{"compound": "Tl4MnI7", "space_group": "P2_1/m", "method": "r²SCAN+U+rVV10", "volume magnetization μ_0M [T]": 0.12, "spin polarisation P(E_F) [%]": 3}
{"compound": "La2Pd4CuGe3", "space_group": "P-4m2", "method": "r2SCAN", "interband ε_2 at 3 eV": 7.9, "interband ε_2 at 5 eV": 6.8}
{"compound": "CaLaC4", "space_group": "C2/m", "method": "r2SCAN", "elastic stiffness constant C46 [GPa]": 17.0}
{"compound": "Ni5AsSe2", "space_group": "I4/mmm", "method": "r²SCAN+rVV10", "interband ε_2 at 3 eV": 5.4, "interband ε_2 at 5 eV": 8.6}
{"compound": "NaIn2VCl6", "space_group": "Pnnm", "method": "r²SCAN+U+rVV10", "T_N [K]": 1.2, "mean-field critical temperature [K]": 3.2, "Weiss temperature θ_W [K]": -2.6, "total magnon bandwidth W_mag [meV]": 0.91, "highest magnon speed [km s⁻¹]": 0.74}
{"compound": "CaFe2SiP", "space_group": "I4mm", "method": "r2SCAN", "elastic stiffness constant C11 [GPa]": 185, "elastic stiffness constant C12 [GPa]": 77.3, "elastic stiffness constant C13 [GPa]": 65.1, "elastic stiffness constant C33 [GPa]": 208, "elastic stiffness constant C44 [GPa]": 81.9, "elastic stiffness constant C66 [GPa]": 82.1}
{"compound": "Y3Pd8Zn", "space_group": "R3m", "method": "r2SCAN", "free-carrier plasma energy without interband screening [eV]": 3.16, "lowest bare plasma energy over all polarisations [eV]": 3.10, "lowest-energy plasmon [eV]": 9.66, "absorptance averaged over the solar spectrum in the opaque limit [%]": 41, "visible light transmission (VLT) through a 10 nm film [%]": 20, "hyperbolic spectral bandwidth Δ(ħω) [eV]": 0.00}
{"compound": "La2MgPt2Zn3", "space_group": "Cm", "method": "r2SCAN", "DOS at E_F with SOC [per eV per atom]": 0.41, "E_coh (SOC) [eV per atom]": 3.77}
{"compound": "ErCoSn", "space_group": "Pnma", "method": "r2SCAN", "Co–Sn nearest-neighbor distance [angstrom]": 2.63, "Er–Co nearest-neighbor distance [angstrom]": 2.92}
{"compound": "CaCo9Si4", "space_group": "I4/mcm", "method": "r2SCAN", "volume magnetization μ_0M [T]": 0.63, "spin polarisation P(E_F) [%]": 27}
{"compound": "Cd2ClF3", "space_group": "Cmcm", "method": "r²SCAN shifted to the HSE06 gap", "long-wavelength refractive index": 1.65, "ε_∞": 2.73, "refractive index at 589 nm": 1.67, "birefringence in the long-wavelength limit": 0.082, "refractive-index anisotropy at 589 nm": 0.088, "ν_d": 44}
{"compound": "V3CrIr6", "space_group": "P2_1/m", "method": "r2SCAN", "Cr–Ir nearest-neighbor distance [angstrom]": 2.63, "V–Ir nearest-neighbor distance [angstrom]": 2.63, "first-neighbor distance r(Ir–Ir) [angstrom]": 2.65}
{"compound": "Co3(BO3)2 (cobalt orthoborate)", "space_group": "Pnnm", "method": "r²SCAN+U", "B/G": 2.42, "compressional wave velocity [km s⁻¹]": 7.16, "S-wave velocity V_S [km s⁻¹]": 3.70, "Debye velocity [km s⁻¹]": 4.14, "Θ_D [K]": 581, "κ_ph,min [W/m·K]": 1.8}
{"compound": "ZnCr2SnO6", "space_group": "R3", "method": "r²SCAN+U shifted to the HSE06 gap", "n_⊥c (λ = 589 nm)": 2.15, "refractive index n in the crystallographic c direction at λ = 589 nm": 2.14}
{"compound": "ordered CaIrIn0.5Ga1.5", "space_group": "Cm", "method": "r2SCAN", "CIE L*": 78, "a* (CIELAB colour)": 3, "color parameter b*": 6, "C*": 7}
{"compound": "Mg3ZnIn2", "space_group": "P4/mmm", "method": "r2SCAN", "interband ε_2 at 0.5 eV": 33, "interband ε_2 at 0.75 eV": 13, "interband ε_2 at 1 eV": 9.5, "interband ε_2 at 1.25 eV": 34, "interband ε_2 at 1.5 eV": 20, "interband ε_2 at 2 eV": 28}
{"compound": "RbVSe2", "space_group": "Fddd", "method": "HSE06", "computed energy band gap [eV]": 1.9}
{"compound": "Ti2Ir2GaAl", "space_group": "P-6m2", "method": "r2SCAN", "mass per unit volume [g/cm³]": 10.8}
{"compound": "SrP", "space_group": "P-62m", "method": "r²SCAN+rVV10", "first-neighbor distance r(P–P) [angstrom]": 2.25, "Sr–P nearest-neighbor distance [angstrom]": 3.03}
{"compound": "NbSb2 (niobium diantimonide)", "space_group": "C2/m", "method": "r2SCAN", "real part of the dielectric function at 633 nm": 17, "absorptive part ε_2 of the complex permittivity for 633 nm light": 20}
{"compound": "Y2Pd9Sb", "space_group": "P4/mmm", "method": "r2SCAN", "Sb 5p orbital occupancy per atom": 3.0, "DOS-weighted average of E − E_F over occupied Sb 5p states [eV]": -4.97}
{"compound": "Sr2YTaO6 (strontium yttrium tantalate)", "space_group": "Fm-3m", "method": "r²SCAN shifted to the HSE06 gap", "long-wavelength refractive index": 1.95, "ε_∞": 3.80, "refractive index at 589 nm": 1.99, "ν_d": 37, "absorption threshold for vertical transitions at α = 1 μm⁻¹ [eV]": 5.39, "computed optical absorption onset relative to E_g [eV]": 0.34}
{"compound": "ordered NiSb0.5As1.5", "space_group": "Pm", "method": "r2SCAN", "Ni–As nearest-neighbor distance [angstrom]": 2.32, "Ni–Sb nearest-neighbor distance [angstrom]": 2.48}
{"compound": "C10H16N4O2", "space_group": "P-1", "method": "HSE06", "computed energy band gap [eV]": 5.3}